## TiFe2Al [P4/mmm], -2.25% biaxial strain in the (100) plane, other dimensions held
PBEsol+DMFT results
largest lasting moment of a d shell in the paramagnet: 0.306 μB
largest instantaneous moment of a d shell: 1.660 μB
mass enhancement of the quasiparticles: 1.409

## Ba2IrHgN [P4/mmm]
LDA results
bulk modulus: 75 GPa

## monoclinic NiRu5Si6 [#12], under uniaxial strain of +1% in the [010] direction
SevenNet-l3i5 (machine-learned potential) results
volume: 12.6 Å³ per atom

## rhombohedral CdIr2Sc4 [#166]
HSE03 results
density of states within about 0.2 eV of the Fermi level: 0.534 states/eV per atom